Simulation summary

GFN1-xTB (tight binding) gives orthorhombic Al3 As1 P2 (Imm2, #44) a volume of 21.4 A^3/atom.
vdW-DF-cx predicts that tetragonal La1 Pt1 Si1 (I4₁md, #109) has a volume of 21.9 A^3/atom.
r2SCAN+rVV10 gives SnSi3 (Imm2) (-1.6% uniaxial strain along [001]) a volume of 23.0 A^3/atom.
r²SCAN gives cubic In1 Ni1 Sc1 Zn1 (F-43m, #216) a volume of 16.2 A^3/atom.